Formula, Symmetry, Method, Result
ThHf2N4, Cmcm, DFT (r2SCAN), density 11.52 g/cm³; energy above competing phases -40 meV/atom; cohesive energy 7.30 eV/atom; states at Fermi level 0.02 per eV per atom
SrMgCdP2, C2/m, DFT (PBEsol), density 4.16 g/cm³; energy above competing phases 8 meV/atom